formula & symmetry & system & functional & remark & result & observed \\
\hline
CrB-type WB & - & absolute temperature 300 K & DFT (r2SCAN) & metallic, and in good metals electrons carry most of the heat; the lattice part leaves out scattering by electrons, so may be too high & electronic thermal conductivity by Wiedemann Franz at 300 K 56 W/(m K); lattice thermal conductivity 33 W/(m K); isotopically pure lattice thermal conductivity 37 W/(m K); lattice thermal conductivity in 100 nm grains 18 W/(m K); lattice thermal diffusivity 11 mm²/s; isochoric heat capacity 3.01 MJ/(m³ K); heat capacity weighted anharmonic linewidth percent of frequency 0.92 & WB (I41/amd): thermal conductivity 46.89 W/(m K) \\
CrB-type ScSi & #63 & absolute temperature 300 K & DFT (r2SCAN) & metallic, and in good metals electrons carry most of the heat; the lattice part leaves out scattering by electrons, so may be too high & electronic thermal conductivity by Wiedemann Franz at 300 K 41 W/(m K); lattice thermal conductivity 29 W/(m K); isotopically pure lattice thermal conductivity 30 W/(m K); lattice thermal conductivity in 100 nm grains 18 W/(m K); lattice thermal diffusivity 15 mm²/s; isochoric heat capacity 2.01 MJ/(m³ K); heat capacity weighted anharmonic linewidth percent of frequency 0.42 & - \\
hexagonal SnFe3 & - & absolute temperature 300 K & DFT (r2SCAN) & metallic, and in good metals electrons carry most of the heat; the lattice part leaves out scattering by electrons, so may be too high & electronic thermal conductivity by Wiedemann Franz at 300 K (PBEsol) 35 W/(m K); lattice thermal conductivity (a) 2.0 W/(m K); lattice thermal conductivity (b) 2.0 W/(m K); lattice thermal conductivity (c) 3.2 W/(m K) & - \\
L12 Pd3Ti & - & absolute temperature 300 K & DFT (r2SCAN) & metallic, and in good metals electrons carry most of the heat; the lattice part leaves out scattering by electrons, so may be too high & electronic thermal conductivity by Wiedemann Franz at 300 K 57 W/(m K); lattice thermal conductivity 7.7 W/(m K); isotopically pure lattice thermal conductivity 8.0 W/(m K); lattice thermal conductivity in 100 nm grains 6.3 W/(m K); lattice thermal diffusivity 2.9 mm²/s; isochoric heat capacity 2.67 MJ/(m³ K); heat capacity weighted anharmonic linewidth percent of frequency 1.3 & - \\
Co3NiSi8 & Pm-3m & at 300 K & DFT (r2SCAN) & metallic, and in good metals electrons carry most of the heat; the lattice part leaves out scattering by electrons, so may be too high & electronic thermal conductivity by Wiedemann Franz at 300 K 86 W/(m K); lattice thermal conductivity 30 W/(m K); isotopically pure lattice thermal conductivity 31 W/(m K); lattice thermal conductivity in 100 nm grains 19 W/(m K); lattice thermal diffusivity 11 mm²/s; isochoric heat capacity 2.76 MJ/(m³ K); heat capacity weighted anharmonic linewidth percent of frequency 0.51 & - \\
Sn7Ir5 & #107 & absolute temperature 300 K & DFT (r2SCAN) & metallic, and in good metals electrons carry most of the heat; the lattice part leaves out scattering by electrons, so may be too high & electronic thermal conductivity by Wiedemann Franz at 300 K 12 W/(m K); lattice thermal conductivity 2.5 W/(m K); isotopically pure lattice thermal conductivity 2.5 W/(m K); lattice thermal conductivity in 100 nm grains 1.8 W/(m K); lattice thermal diffusivity 1.3 mm²/s; isochoric heat capacity 2.00 MJ/(m³ K); heat capacity weighted anharmonic linewidth percent of frequency 2.2 & - \\
W2N & #194 & absolute temperature 300 K & DFT (r2SCAN) & metallic, and in good metals electrons carry most of the heat; the lattice part leaves out scattering by electrons, so may be too high & electronic thermal conductivity by Wiedemann Franz at 300 K 33 W/(m K); lattice thermal conductivity 120 W/(m K); isotopically pure lattice thermal conductivity 170 W/(m K); lattice thermal conductivity in 100 nm grains 48 W/(m K); lattice thermal diffusivity 43 mm²/s; isochoric heat capacity 2.84 MJ/(m³ K); heat capacity weighted anharmonic linewidth percent of frequency 0.16 & - \\
Au2V & #71 & absolute temperature 300 K & DFT (r2SCAN) & metallic, and in good metals electrons carry most of the heat; the lattice part leaves out scattering by electrons, so may be too high & electronic thermal conductivity by Wiedemann Franz at 300 K (PBEsol) 18 W/(m K); lattice thermal conductivity 6.9 W/(m K); isotopically pure lattice thermal conductivity 6.9 W/(m K); lattice thermal conductivity in 100 nm grains 4.9 W/(m K); lattice thermal diffusivity 2.9 mm²/s; isochoric heat capacity 2.39 MJ/(m³ K); heat capacity weighted anharmonic linewidth percent of frequency 1.1 & - \\